Computed values

## CuGaBr<sub>4</sub> (P-42c)
hybrid DFT (HSE06) results
computed least direct gap: 3.31 eV

## Bi<sub>2</sub>MgMnO<sub>6</sub> (R3)
r²SCAN+U results
computed least direct gap: 2.13 eV
computed band gap with spin-orbit coupling: 1.89 eV